r2SCAN+rVV10//PBE0-D3(BJ) run on gas-phase reaction Ru(Me-amd)2(CO)2 → Ru(Me-amd)(CH3)(CO)2 + CH3NCNCH3, Me-amd: N,N'-dimethylacetamidinate (remark: not checked against measurements) finished: reaction enthalpy at 298 K = 204.5 kJ/mol
ωB97M(2)//PBE0-D3(BJ) run on gas-phase reaction CH3NHCH2CH2N(CH3)CH3 → CH3NHCHCH2 + HN(CH3)2 (remark: not checked against measurements) finished: reaction enthalpy at 298 K = 49.9 kJ/mol
PBE0-D3(BJ) run on the gas-phase reaction CH3CHCHN(CH3)CH3 → HN(CH3)2 + CH3CCH (remark: not checked against measurements) finished: reaction enthalpy at 298 K = 165.4 kJ/mol, reaction entropy at 298 K and 1 bar = 162 J/(mol K)
ωB97M(2)//PBE0-D3(BJ) run on gas-phase reaction InI3 + H2S → InI2(SH) + HI (remark: not checked against measurements) finished: reaction enthalpy at 298 K = 53.6 kJ/mol